Th3As4 (I-43d, cubic) by r2SCAN+rVV10 → shear elastic modulus 57.4 GPa, elastic modulus (E) 146 GPa